According to DFT (PBEsol), tetragonal Rb2PoCl6 [#87] has an elastic constant C33 of 14.36 GPa, an elastic constant C44 of 2.57 GPa, a Poisson's ratio ν_H in the Hill approximation of 0.344, a longitudinal sound velocity v_l (polycrystalline) of 2.040 km/s, a v_t (polycrystal) of 0.996 km/s and a Θ_D (elastic) of 106.3 K.
At the DFT (PBEsol) level, BaFeCoP2 [I-4m2] shows an elastic constant C33 of 137.8 GPa, an elastic constant C44 of 60.25 GPa, a Poisson's ratio ν_H in the Hill approximation of 0.228, a longitudinal sound velocity v_l (polycrystalline) of 5.620 km/s, a v_t (polycrystal) of 3.338 km/s and a Θ_D (elastic) of 427.3 K.